DFT results

compound  symmetry  system  functional  remark  result
TiWGe  P-62m  at 3 GPa  DFT (PBE)  -  D(E) averaged from about 0.2 eV below to about 0.2 eV above E_F 0.875 states/eV per atom
NbTa3N4O4  Cm  (100) in-plane biaxial strain of -1%  DFT (PBE)  -  CBM effective mass 0.90 m0
CsAu  Pm-3m  on the lattice of RbAu  PET-OMAD-S (machine-learned potential)  without LO-TO splitting  highest Γ-point phonon frequency 72 cm^-1
VSe  Cmcm  (001) in-plane biaxial strain of +2%  MACE-MPA-0 (machine-learned potential)  doubtful: it relaxed to a cell whose proportions differ from the given one's by over 8%  strain energy per atom 3.396 meV/atom; ⟨σ_∥⟩ (tension positive) 1.474 GPa